Simulation summary

1. Au₂IrMg₃ in P4/mmm, (110) surface, thickness t = 4.4 Å: HSE06 N(E) within ~0.2 eV of EF 0.418 states/eV per atom
2. Co₄Ni₅ in I4/mmm, (100) surface, thickness t = 7.4 Å: SOGGA N(E) within ~0.2 eV of EF 1.303 states/eV per atom, spin polarisation in the vicinity of the Fermi level -74.85 %, maximum local spin moment 1.889 μ_B
3. AgBPdPt in R3m, (112̄0) surface, thickness t = 7.7 Å: HSE06 N(E) within ~0.2 eV of EF 0.201 states/eV per atom
4. CuIr₂Sc₃ in P4/mmm: HSE06 N(E) within ~0.2 eV of EF 0.383 states/eV per atom
5. Mo₂Pd₃ in I4/mmm, (110) surface, thickness t = 5.8 Å: r²SCAN N(E) within ~0.2 eV of EF 0.991 states/eV per atom
6. HfRhScZn in P4mm, (110) surface, thickness t = 9.1 Å: HSE06 N(E) within ~0.2 eV of EF 0.524 states/eV per atom
7. Cl₆NbRb₂ in Fm3̄m, (111) surface, thickness t = 11.5 Å: WC N(E) within ~0.2 eV of EF 1.226 states/eV per atom
8. AsAuEu in P6₃/mmc, (112̄0) surface, thickness t = 6.6 Å: HISS N(E) within ~0.2 eV of EF 0.082 states/eV per atom, spin polarisation in the vicinity of the Fermi level 70.88 %, maximum local spin moment 6.970 μ_B